Formula	Space group	System	Functional	Remark	Result	measured
full-Heusler MnCo<sub>2</sub>Sn	-	+3.38% shear strain between [110] and [001]	DFT-HSE06	-	calculated band gap E<sub>g</sub> 0.0 eV	-
MgScIrPb	#216	on the lattice of MgScIrSn	DFT-HSE06	-	calculated E<sub>g</sub>^dir 1.040 eV	-
Zr<sub>2</sub>Pt<sub>2</sub>Se<sub>7</sub>Te	#156	+1% uniaxial strain along [1-100]	DFT (LDA)	-	near-Fermi-level density of states (DOS, window half-width ≈ 0.4 eV) 0.281 states/eV per atom	-
rock-salt ZnO	Fm-3m	-0.5% uniaxial strain along [111]	DFT-r2SCAN	-	calculated E<sub>g</sub>^dir 2.990 eV	unstrained ZnO (wurtzite, P63mc): band gap = 3.2 eV
CdAlSiN<sub>3</sub>	#4	-1.5% biaxial strain in the (100) plane	DFT-PBEsol	-	average volume per atom 11 A^3/atom	-
PtPd<sub>3</sub>Mn<sub>4</sub>	#139	-3.6% uniaxial strain along [100]	DFT-HSE06	-	magnetic moment per atom 0.0 μ_B/atom	-
GeHf3C3Sn	Pmm2	-	DFT-HSE06	-	near-Fermi-level density of states (DOS, window half-width ≈ 0.2 eV) 0.322 states/eV per atom	-
Sb<sub>2</sub>Se<sub>2</sub>Te	#166	-	r2SCAN+D3(BJ)	without LO-TO splitting	highest-frequency Γ mode without LO–TO splitting 197 1/cm	-
CSi3	P-6m2	+1.5% biaxial strain in the (0001) plane	DFT-r2SCAN	-	near-Fermi-level density of states (DOS, window half-width ≈ 0.2 eV) 0.113 states/eV per atom; energy relative to the unstrained structure 5.336 meV/atom; average in-plane stress (tensile positive) 3.879 GPa	-
YB<sub>2</sub>C<sub>2</sub>	#140	-	DFT-PBEsol	without LO-TO splitting	highest-frequency Γ mode without LO–TO splitting 1352 1/cm	-
CsRbLi<sub>4</sub>BiSb	#25	at 8 GPa	DFT-HSE06	-	frequency of the lowest Γ-point optical mode (negative values denote imaginary frequencies) 53.10 1/cm	-
La<sub>2</sub>B	#166	-	DFT-PBEsol	-	average volume per atom 28 A^3/atom	-
CSi5	C2/m	-	DFT-PBEsol	without LO-TO splitting	highest-frequency Γ mode without LO–TO splitting 745 1/cm	-
MgNbAl<sub>4</sub>	#216	-	MACE-MPA-0 (machine-learned potential)	-	Voigt–Reuss–Hill shear modulus 70.98 GPa; isotropic Young's modulus in the Voigt–Reuss–Hill (VRH) scheme 174.7 GPa; elastic stiffness constant C<sub>11</sub> 198.7 GPa; elastic stiffness constant C<sub>12</sub> 62.64 GPa; elastic stiffness constant C<sub>44</sub> 73.01 GPa; ν<sub>VRH</sub> 0.230	-
YScPd2	Fm-3m	-	vdW-DF3-opt2	-	near-Fermi-level density of states (DOS, window half-width ≈ 0.2 eV) 0.674 states/eV per atom; average Fermi velocity 5.919 10⁵ m/s	-
CuAl3N2S2	P-4m2	-	LAK	-	electron effective mass 0.39 m_0	-
TaVAl<sub>2</sub>	#123	-	MACE-MPA-0 (machine-learned potential)	-	elastic stiffness constant C<sub>44</sub> 107.6 GPa; ν<sub>VRH</sub> 0.387; polycrystalline longitudinal elastic wave velocity v<sub>l</sub> 5.468 km/s; aggregate shear-wave velocity V<sub>S</sub> 2.351 km/s; Debye temperature Θ<sub>D</sub> from the average sound velocity 316.1 K	-
Ti2VAu	P4/mmm	-	WC	-	average Fermi velocity 3.143 10⁵ m/s	-
Na2SnTeO6	R3	-	DFT-r2SCAN	doubtful: two programs disagree under PBEsol	hole conductivity effective mass (directional harmonic mean) 5.431 m_0	-
VZn<sub>2</sub>Al	#123	on the lattice of NbZn2Al	DFT-HSE06	-	near-Fermi-level density of states (DOS, window half-width ≈ 0.2 eV) 0.235 states/eV per atom; average Fermi velocity 5.893 10⁵ m/s	-
K3BiF6	R3	-	DFT-PBEsol	doubtful	hole conductivity effective mass (directional harmonic mean) 5.640 m_0	-
Mg<sub>2</sub>YSbO<sub>6</sub>	#148	on the lattice of Mg2BiSbO6	DFT-r2SCAN	without LO-TO splitting	highest-frequency Γ mode without LO–TO splitting 660 1/cm	-
Tl<sub>2</sub>Ga<sub>2</sub>AlAs<sub>5</sub>	#119	-	DFT-HSE06	-	formation energy per atom -0.3 eV per atom	-
HfPtNiZn	#216	-	DFT-HSE06	-	average volume per atom 15 A^3/atom	-
InAlPAs	Pmm2	+3% biaxial strain in the (001) plane	PET-OMAD-S (machine-learned potential)	-	lattice thermal conductivity (κ<sub>xx</sub> + κ<sub>yy</sub> + κ<sub>zz</sub>)/3 at room temperature 21.34 W/(m·K); average lattice thermal conductivity of the isotopically pure crystal at room temperature 21.38 W/(m·K)	-
AgIn	C2/m	-	DFT-HSE06	-	calculated band gap E<sub>g</sub> 0.0 eV	-
Rb<sub>2</sub>K<sub>3</sub>NaF<sub>6</sub>	#5	-	PET-MAD-S 1.6 (machine-learned potential)	-	formation energy per atom -2.9 eV per atom	-
AuZn	P213	-	DFT-r2SCAN	-	intrinsic resistivity at 300 K 12 micro-ohm cm	AuZn (Pm-3m): resistivity = 7.9 μΩ cm (298 K)
ZrW<sub>3</sub>B<sub>4</sub>	#25	-	DFT-PBEsol	-	bulk elastic modulus 296 GPa	-
Ca<sub>2</sub>Rh<sub>2</sub>Ag	#71	-	DFT-r2SCAN	-	crystal density 6.228 g cm⁻³; average nearest-neighbor distance ⟨d<sub>NN</sub>⟩ 2.707 Å; a-axis lattice constant 4.591 Å; unit-cell parameter b 5.304 Å; c 8.626 Å; ⟨d⟩ from the Ag site to its 4 NNs 2.694 Å	-
K<sub>2</sub>PtS<sub>2</sub>	#71	+3% biaxial strain in the (010) plane, other dimensions held	mBJ	-	calculated E<sub>g</sub>^dir 2.247 eV	-
Nb<sub>2</sub>Ti<sub>2</sub>GeSi	#99	-	DFT-r2SCAN	without LO-TO splitting	highest-frequency Γ mode without LO–TO splitting 404 1/cm	-